Simulation summary

| formula | system | functional | remark | energy of the final state relative to the neutral passivated site alone and a hole at the valence edge of 4H-SiC [eV] |
|---|---|---|---|---|
| undercoordinated C atom with three Si neighbours near the interface of 4H-SiC/SiO₂ on the polar faces of the 4H-SiC | 0.8 Å into the 4H-SiC from interface 2, the C face, (000-1), of 4H-SiC against SiO2, total charge +1, reaction: C-H → bare C + H on a nearby anion | HISS | one path at one site in one model; the products have a lower arrangement; the same calculation in HSE06 missed its lab check | 1.43 |